Computed values

| Crystal | Symmetry | Method | Theoretical band gap [eV] | measured |
|---|---|---|---|---|
| alpha-Ga<sub>2</sub>O<sub>3</sub> | R-3c | r²SCAN | 3.46 | band gap = 5.1 eV (α, corundum) |
| Na<sub>2</sub>CdSnS<sub>4</sub> | I-4 | HSE06+D3 | 3.08 | - |
| Sr<sub>3</sub>Ge<sub>2</sub>As<sub>4</sub> | C2/c | HSE06 | 1.26 | - |
| AgGaSnSe<sub>4</sub> | I-4 | r²SCAN | 1.34 | AgGaSnSe4 (tetragonal): band gap = 1.7 eV |
| ordered ZnSe<sub>0.75</sub>S<sub>0.25</sub> | P-43m | r²SCAN | 2.01 | - |
| ThSb | Fm-3m | r²SCAN | 0.00 | - |
| Bi<sub>8</sub>Cd<sub>16</sub>Sb<sub>7</sub>PO<sub>48</sub> | R3 | r2SCANh | 3.20 | - |
| Tl<sub>6</sub>MgCl<sub>8</sub> | Fm-3m | DD-RSH-CAM with spin-orbit coupling | 4.13 | - |
| normal spinel Mg<sub>2</sub>TiO<sub>4</sub> | - | HSE06 | 6.30 | - |
| Cu<sub>3</sub>AlS<sub>4</sub> | I-42m | HSE06 | 0.00 | - |
| LiGa<sub>3</sub>As<sub>2</sub>Se<sub>2</sub> | P-4m2 | HSE06 | 1.72 | - |
| K<sub>8</sub>Pb<sub>3</sub>CdCl<sub>16</sub> | C2/m | DD-r2SCANH with spin-orbit coupling | 5.58 | - |
| BaCuTe<sub>2</sub> | P4/nmm | r2SCAN+rVV10 | 0.00 | - |
| ordered Al<sub>2</sub>CSe<sub>0.5</sub>S<sub>0.5</sub> | P3m1 | HSE06 | 3.37 | - |
| Li4Mg | R-3m | r2SCAN+rVV10 | 0.00 | - |
| Ba2Mg2P3 | C2/m | HSE06 | 0.93 | - |